compound  symmetry  case  functional  remark  result  measured
AlScLa2O6  I4/m  -  HSE06+BSE  -  reflectance at 589 nm 13.09 %; refractive index at 589 nm 2.134  -
PdFeSb  P4/nmm  -  revTPSS  -  reflectance at 589 nm 52.75 %; refractive index at 589 nm 2.725; extinction coefficient at 589 nm 3.032; refractive index at 193 nm 1.325; extinction coefficient at 193 nm 2.143  -
RuZrSi  P-62m  +4.5% axial strain along [11-20] at fixed cross-section  GGA-PBEsol  doubtful: the k-mesh, or the interpolation on it, may be too coarse  reflectance at 589 nm 54.68 %; refractive index at 589 nm 4.098; extinction coefficient at 589 nm 3.191  -
SO3  P6322  -  r²SCAN  -  reflectance at 589 nm 20.86 %; refractive index at 589 nm 2.661; extinction coefficient at 589 nm 0.213; refractive index at 193 nm 2.453; extinction coefficient at 193 nm 0.453  -
TaNbGe  P4/nmm  -  OFR2  -  reflectance at 589 nm 51.01 %; refractive index at 589 nm 4.036; extinction coefficient at 589 nm 2.755; refractive index at 193 nm 2.270; extinction coefficient at 193 nm 2.125  -
MoTa2S2Se4  P3m1  -  rev-vdW-DF2  -  reflectance at 589 nm 38.15 %; refractive index at 589 nm 3.963; extinction coefficient at 589 nm 0.999; refractive index at 193 nm 1.675; extinction coefficient at 193 nm 2.204  -
beta′-RuTa  -  -  TM  -  reflectance at 589 nm 50.56 %; refractive index at 589 nm 4.160; extinction coefficient at 589 nm 2.651; refractive index at 193 nm 1.295; extinction coefficient at 193 nm 3.206  -
niobium  Im-3m  -1.6% (110) biaxial strain  GGA-PBEsol  -  reflectance at 589 nm 57.14 %; extinction coefficient at 589 nm 3.445; refractive index at 193 nm 0.762; extinction coefficient at 193 nm 2.795  unstrained Nb (Im-3m): refractive index = 2.93 (at 551 nm)
Al3InBAs5  R3m  -  GGA-PBEsol  -  reflectance at 589 nm 36.49 %; refractive index at 589 nm 3.981; extinction coefficient at 589 nm 0.512; refractive index at 193 nm 1.128; extinction coefficient at 193 nm 2.611  -
strontium superoxide  P2/m  -  r²SCAN+D3(BJ)  -  reflectance at 589 nm 1.148 %; refractive index at 589 nm 0.809; extinction coefficient at 589 nm 0.031; refractive index at 193 nm 1.971; extinction coefficient at 193 nm 0.313  -
Co8WTiTa2  P-4m2  -  AM05  doubtful: the result may owe much to the strain of another method's geometry  reflectance at 589 nm 60.54 %; refractive index at 589 nm 2.964; extinction coefficient at 589 nm 3.786; refractive index at 193 nm 1.016; extinction coefficient at 193 nm 2.467  -
TaHf3Se8  R-3m  -  r²SCAN  -  reflectance at 589 nm 39.25 %; refractive index at 589 nm 3.188; extinction coefficient at 589 nm 1.858; refractive index at 193 nm 2.213; extinction coefficient at 193 nm 1.993  -
HfTi2C  Cmmm  -  r²SCAN  -  reflectance at 589 nm 52.46 %; refractive index at 589 nm 2.607; extinction coefficient at 589 nm 2.987; refractive index at 193 nm 1.553; extinction coefficient at 193 nm 2.207  -
Sr2SeI2  P-3m1  at the lattice parameters of Sr2TeI2  HSE06+BSE  -  reflectance at 589 nm 14.56 %; refractive index at 589 nm 2.234  -
Hg3MgS2Se2  R3m  (0001) plane strained biaxially by +2%, remaining dimensions unchanged  GGA-PBEsol  -  reflectance at 589 nm 27.89 %; refractive index at 589 nm 2.999; extinction coefficient at 589 nm 0.802; refractive index at 193 nm 2.111; extinction coefficient at 193 nm 1.669  -
Ta3SBr7  Cm  -3% uniaxial strain along [010]  OFR2  -  reflectance at 589 nm 26.10 %; refractive index at 589 nm 3.058; extinction coefficient at 589 nm 0.287; refractive index at 193 nm 2.593; extinction coefficient at 193 nm 1.370  -
GaHgIr2  P4/mmm  -  GGA-PBEsol  doubtful  reflectance at 589 nm 48.83 %; extinction coefficient at 589 nm 2.723; refractive index at 193 nm 2.412  -
IrCrTe  Cmcm  under 4 GPa  r²SCAN+D3(BJ)  -  reflectance at 589 nm 56.19 %; refractive index at 589 nm 5.016; extinction coefficient at 589 nm 3.099; refractive index at 193 nm 1.505; extinction coefficient at 193 nm 1.972  -
AlCuLuBaO5  P4mm  -  MVS  -  reflectance at 589 nm 5.726 %; refractive index at 589 nm 1.605; extinction coefficient at 589 nm 0.156; refractive index at 193 nm 2.245; extinction coefficient at 193 nm 0.352  -
arsenic trisulfide  P21/m  -  SOGGA11  -  reflectance at 589 nm 50.23 %; refractive index at 193 nm 1.411; extinction coefficient at 193 nm 1.798  As2S3 (amorphous): refractive index = 2.41 (at 5300 nm)
GePb5C5Sn  Pmm2  -  GGA-PBEsol  -  reflectance at 589 nm 38.64 %; extinction coefficient at 589 nm 1.648; refractive index at 193 nm 1.524; extinction coefficient at 193 nm 2.268  -
GaAlTi4  Cmmm  at the lattice parameters of V4AlGa  GGA-PBEsol  -  reflectance at 589 nm 54.18 %; refractive index at 589 nm 3.624; extinction coefficient at 589 nm 3.202; refractive index at 193 nm 1.390; extinction coefficient at 193 nm 1.807  -
CrMo2HfN4  P3m1  -  SCAN  doubtful  reflectance at 589 nm 65.23 %; refractive index at 589 nm 2.628; extinction coefficient at 589 nm 4.132; refractive index at 193 nm 2.314; extinction coefficient at 193 nm 1.711  -
AuZn5  F-43m  -  r²SCAN  -  reflectance at 589 nm 75.84 %; refractive index at 589 nm 3.404; extinction coefficient at 193 nm 1.906  -